Computed values

Crystal	Symmetry	Case	Functional	Result
Sc6Sb2Te3Se	C2/m	-	r²SCAN	L* 63; CIELAB a* 0.00; color parameter b* -1; CIELAB chroma C* 1
Na3Bi2ScO6	C2/m	-	r²SCAN shifted to the HSE06 gap + spin-orbit coupling	refractive index n for 589 nm light polarised normal to (001) 2.23; refractive index along the b axis at 589 nm 2.47; refractive index along the a axis at 589 nm 2.47
Sb4PTe7	P-3m1	-	r²SCAN+rVV10	average QTAIM atomic volume of Sb 25.9 Å³; average QTAIM atomic volume of P 20.8 Å³; average QTAIM atomic volume of Te 35.4 Å³
Mg4FeO5	P-1	-	r²SCAN+U	elastic stiffness C44 62.9 GPa; elastic stiffness C55 108 GPa; elastic stiffness C66 81.4 GPa; elastic stiffness C14 39.5 GPa; elastic stiffness C15 4.6 GPa; elastic stiffness C16 0.6 GPa
CsK2AuO2	Pnma	-	r²SCAN	pressure derivative of the band gap 49.1 meV/GPa; theoretical band gap volume deformation potential -1.40 eV; theoretical logarithmic volume derivative of the minimum direct bandgap -1.49 eV; bulk modulus 28.6 GPa
Dy2Ni2Sn	P4/mbm	-	r²SCAN	width of the photon-energy range with hyperbolic dispersion 0.00 eV; mean imaginary part of the interband dielectric function from 800 to 2500 nm 38
NiPdAlF6	C2/c	-	r²SCAN+U	electron DOS effective mass 14 m0; 300 K effective density of conduction-band states NC 1.3e+21 cm⁻³; energy distance to the next-lowest conduction band with the same spin orientation 0.00 eV; hole density-of-states effective mass 32 m0; valence band effective density of states Nv at 300 K 4.4e+21 cm⁻³; energy separation to the next valence band of the same spin 0.00 eV
Ba2LuNpO6	Fm-3m	-	r²SCAN shifted to the HSE06 gap	static index of refraction (electronic only) 1.99; high-frequency dielectric constant ε∞ 3.98; n(589 nm) 2.03; Abbe number (νd) 34; direct absorption edge (α = 1 μm⁻¹) 3.50 eV; theoretical absorption onset energy minus bandgap 0.48 eV
CrHfSe4	P2/m	-	r²SCAN+rVV10	shortest Cr–Se bond length 2.53 angstrom; shortest Hf–Se bond length 2.63 angstrom
ZrSb2	Pnnm	-	r²SCAN	plasma frequency 1.60 eV; rms Fermi velocity ⟨v_F²⟩^(1/2) 3.94 ×10⁵ m/s; ρ0 × λ 80.7 ×10⁻¹⁶ Ω m²; lowest plasma frequency ωp 1.21 eV; Drude plasma energy (maximum over directions) 1.97 eV; resistivity scaling figure of merit ρλ for the best axis 56.2 ×10⁻¹⁶ Ω m²
FrSiS3	Cc	-	r²SCAN+rVV10	Si 3p orbital occupancy per atom 2.2; S 3p orbital occupancy per atom 4.6; mean energy of the filled sulfur 3p states measured from the valence band edge -2.20 eV
NiPd5Ga2	Pbam	-	r²SCAN	average QTAIM atomic volume of Ni 10.9 Å³; average QTAIM atomic volume of Pd 15.8 Å³; average QTAIM atomic volume of Ga 11.6 Å³
Mg3Sb2	Fdd2	-	r²SCAN+rVV10	VB1–VB2 splitting 0.13 eV
Na2CrIr2S6	C2/m	-	r²SCAN	total DOS at the Fermi energy calculated with SOC 0.52 per eV per atom; atomisation energy per atom including spin-orbit effects 4.13 eV atom⁻¹
Mn2FeAl	Imm2	-	r²SCAN	bulk modulus B 105 GPa
Ag2Au2Zn7	Imm2	-	r²SCAN	formation energy -0.11 eV atom⁻¹
Co3Ir	Imm2	-	r²SCAN	magnetic moment per atom 1.50 Bohr magnetons per atom
Hf2Zr8Ti	C2/m	-	r²SCAN	average volume per atom 22.7 Å³ per atom
Ca2IrPd3Sb4	P-4m2	-	r²SCAN	absorption cross section per unit volume of a small sphere in water from 400 to 700 nm 26 μm²/μm³; absorption cross section per unit volume of a small sphere in water from 700 to 1350 nm 5.9 μm²/μm³
Mn2Ni9Ga	P4/mmm	-	r²SCAN	ρλ figure of merit along the worst transport axis 12.1 ×10⁻¹⁶ Ω m²; spin polarisation of the current 59 %
CePtGa	Pnma	-	r²SCAN	density of states at the Fermi level 0.98 per eV per atom
AgBeAsO4	I-4	-	r²SCAN	hole effective mass in the ab plane 2.4 m0; hole effective mass along the c axis 16 m0
Mg2Ga9Sn	P4/mmm	-	r²SCAN	elastic stiffness C11 67.2 GPa; elastic stiffness C12 49.0 GPa; elastic stiffness C13 53.8 GPa; elastic stiffness C33 65.9 GPa; elastic stiffness C44 1.5 GPa; elastic stiffness C66 15.0 GPa
Rb2K3O3	Cm	-	r²SCAN+rVV10	magnetic moment per atom 0.12 Bohr magnetons per atom
Ti3InB	Pm-3m	-	r²SCAN	density of states at the Fermi level 0.29 per eV per atom
Ba5Sn3	I4/mcm	Mössbauer hyperfine parameters of 119Sn	r²SCAN	average Mössbauer isomer shift (IS) referenced to CaSnO3 or SnO2 1.93 mm/s
C7H5NOS	P-1	-	HSE06	theoretical bandgap energy 3.66 eV
SrSnS2	P21/c	-	r²SCAN+rVV10	E_hull 0.0 meV atom⁻¹; cohesive energy 4.40 eV atom⁻¹; mass per unit volume 4.32 g/cm^3; DFT+SOC formation energy -1.508 eV atom⁻¹
YbReN3	C2/c	-	r²SCAN	electron effective mass m* 1.60 m0
SrRh2SnSb	P4/nmm	-	r²SCAN	bulk modulus 92.9 GPa
C10H8CdCl2I2N2	P21/c	-	r²SCAN+rVV10	B/G 2.94; speed of sound (longitudinal) 2.39 km/s; transverse sound velocity 1.16 km/s; average sound velocity 1.30 km/s; Debye temperature θD 158 K; minimum lattice thermal conductivity 0.43 W/m-K
Ba4SrIr3O12	C2/m	-	r²SCAN	theoretical band gap with SOC 0.00 eV